Computed values

crystal & space group & functional & result \\
\hline
H$_{10}$O$_{8}$Se & P-42$_{1}$c & HSE06 & calculated E$_{g}$ 6.5 eV \\
SrCsBr$_{2}$Cl & P4/mbm & HSE06 & calculated E$_{g}$ 5.9 eV \\
C$_{8}$H$_{9}$NO$_{2}$S & P-1 & r²SCAN+rVV10 & effective mass of electrons at an angle of 9° to the crystallographic b axis 1.7 m₀; m$_{e}$* (7° from [10−1]) 5.1 m₀; m$_{e}$* (20° from [1−11]) 17 m₀ \\
MgCoAs & Pnma & r2SCAN & Co 3d electron count per atom (filled states) 8.0; DOS-weighted average of E − E$_{F}$ over occupied Co 3d states -1.91 eV; As 4s electron count per atom (filled states) 1.7; DOS-weighted average of E − E$_{F}$ over occupied As 4s states -12.36 eV; As 4p electron count per atom (filled states) 4.3; DOS-weighted average of E − E$_{F}$ over occupied As 4p states -4.64 eV \\
MnNi2Al5 & I4/mmm & r2SCAN & mean Bader atomic volume of manganese 16.6 Å³; mean Bader atomic volume of nickel 18.7 Å³; mean Bader atomic volume of aluminum 10.3 Å³ \\
Zr2CuBi3 & P-4m2 & r2SCAN & total DOS at the Fermi energy calculated with SOC 0.72 per eV per atom \\
RhTlNa$_{2}$Cl$_{6}$ & R3 & r²SCAN+rVV10 & Tl 6s electron count per atom (filled states) 1.9; thallium 6s band centre (filled states only, valence band top at zero) -3.50 eV; Tl 6p electron count per atom (filled states) 0.8; Rh 4d electron count per atom (filled states) 7.6; rhodium 4d band centre (filled states only, valence band top at zero) -2.09 eV; Cl 3p electron count per atom (filled states) 5.5 \\
CaUPd6 & P4/mmm & r2SCAN & total DOS at the Fermi energy calculated with SOC 0.37 per eV per atom \\